Simulation summary

r2SCAN run on La3CmO7 in Cmcm finished: closest curium–oxygen separation = 2.11 angstrom, minimum La–O interatomic distance = 2.36 angstrom
r2SCAN+U run on CrAg₂F₇ in C2/c finished: average Ag Bader charge = 1.12 e, average Cr Bader charge = 2.29 e, average F Bader charge = -0.65 e
r2SCAN run on SnRh₈Y₃ in R3m finished: interband imaginary permittivity ε″ at 0.5 eV = 96, interband imaginary permittivity ε″ at 0.75 eV = 69, interband imaginary permittivity ε″ at 1 eV = 57, interband imaginary permittivity ε″ at 1.25 eV = 45, interband imaginary permittivity ε″ at 1.5 eV = 50, interband imaginary permittivity ε″ at 2 eV = 26
r2SCAN+rVV10 run on BaS in Pm-3m finished: average Ba Bader charge = 1.44 e, average S Bader charge = -1.44 e
r2SCAN run on Sn₁₂MgLa₄ in Im3̄m finished: Drude plasma frequency = 4.04 eV, r.m.s. Fermi speed = 6.11 ×10⁵ m/s, electrical resistivity times electron MFP = 19.8 ×10⁻¹⁶ Ω m²
r2SCAN+rVV10 run on MgIn4GeSe8 in R3m finished: electric field gradient (EFG) Vzz at magnesium nuclei = 0.01 ×10²¹ V/m², electric field gradient (EFG) Vzz at germanium nuclei = -1.12 ×10²¹ V/m², Ge quadrupolar asymmetry parameter ηQ = 0.00, unsigned quadrupole coupling constant (QCC) of Ge = 5.29 MHz, maximum germanium nuclear quadrupole resonance (NQR) frequency = 0.882 MHz
r2SCAN run on In₄Ge in C2/m finished: average volume of indium atoms by Bader partitioning = 25.8 Å^3, average volume of germanium atoms by Bader partitioning = 22.6 Å^3
r2SCAN run on La2NiPt3Zn4 in P-4m2 finished: spectral reflectance R(λ) at 450 nm = 50 %, spectral reflectance R(λ) at 550 nm = 52 %, spectral reflectance R(λ) at 633 nm = 60 %, spectral reflectance R(λ) at 650 nm = 61 %
r2SCAN run on InSc₆S₄ in Cmcm finished: Drude plasma frequency = 2.20 eV, r.m.s. Fermi speed = 2.61 ×10⁵ m/s, electrical resistivity times electron MFP = 29.9 ×10⁻¹⁶ Ω m², plasma frequency along the direction where it is lowest = 1.64 eV, highest plasma frequency ωp in any direction = 2.58 eV, product of bulk resistivity and mean free path (ρ0λ) along the optimal axis = 22.3 ×10⁻¹⁶ Ω m²
r2SCAN+U run on Ba3Fe2Ga2Al2O12 in P21 finished: electron effective mass for density of states calculations = 27 m₀, effective density of states in the conduction band at 300 K = 3.5e+21 cm^-3, spacing of the two lowest conduction bands in the spin channel of the CBM = 0.00 eV, effective mass of holes = 14 m₀, valence-band density-of-states effective mass = 11 m₀, valence band effective density of states Nv at 300 K = 9.1e+20 cm^-3
r2SCAN run on calcium selenate (CaSeO₄) in Cmce finished: energy spacing of the two uppermost valence bands = 0.00 eV
r2SCAN run on HP-rubidium triborate finished: bandgap (r2SCAN, SOC not included) = 6.52 eV
HSE06 run on Ba₂IBrF₂ in P4mm finished: theoretical band gap = 5.43 eV
r2SCAN+U run on MoSrRbF₆ in Imma finished: V/N = 17.9 Å3/atom
HSE06 run on C10H13NO5 in P-1 finished: theoretical band gap = 3.39 eV
r2SCAN run on Sr2CuUO6 in C2/m finished: minimum Cu–O interatomic distance = 1.97 angstrom, minimum U–O interatomic distance = 2.00 angstrom, minimum Sr–O interatomic distance = 2.47 angstrom
r2SCAN+rVV10 run on Rb3Pb2NpSe6 in C2/m finished: m(Pb) = -0.03 μB, m(Np) = 2.92 μB
r2SCAN run on CuPd₅ in C2/m finished: d(log moment)/d(log volume) = 1.32, bulk modulus (K) = 179 GPa
r2SCAN run on CaRu2SiP in I4mm (remark: metallic, and in good metals electrons carry most of the heat) finished: κel at 300 K from the Wiedemann–Franz relation = 27 W/m-K, bulk-to-shear modulus ratio = 1.53, longitudinal elastic wave velocity (vl) = 6.25 km/s, transverse speed of sound = 3.69 km/s, average speed of sound = 4.09 km/s, Debye temperature TD = 480 K, glass limit of κ_lat = 1.2 W/m-K
r2SCAN run on AuSc4Se2S in P2/m finished: ratio of absorption cross-section to particle volume for a small sphere suspended in water at wavelengths of 400 to 700 nm = 30 μm²/μm³, ratio of absorption cross-section to particle volume for a small sphere suspended in water at wavelengths of 700 to 1350 nm = 9.2 μm²/μm³
r2SCAN run on Ag₆Mg₆La in Immm finished: interband imaginary permittivity ε″ at 3 eV = 5.5, interband imaginary permittivity ε″ at 5 eV = 3.9
HSE06 run on Pu₂CuCsS₄ in Cmcm finished: theoretical minimum direct band gap = 1.31 eV
r2SCAN run on Ag₈Pt in I4/mmm finished: enthalpy of formation = -0.01 eV atom⁻¹
r2SCAN+rVV10 run on Sn₂Hg₃Fr₂S₈ in P1̄ finished: centroid of the occupied S 3p PDOS (E_VBM = 0) = -1.74 eV